Calculated properties

With a mean-field microkinetic model on r²SCAN+rVV10//rev-vdW-DF2 (worse than guessing on published processes), we obtain for plasma-free ALD of Ir metal on Ir(111) by successive pulses of IrCl3, CH3CH2I and H2 (doses: 10 Pa for 2 s then 100 Pa for 10 s then 100 Pa for 10 s, with 5 s purges) (remark: this model missed its lab check; unlimited, CVD-like growth from an endless supply of gas) a net growth per cycle of iridium at a deposition temperature of 400 °C of 91 atoms/nm².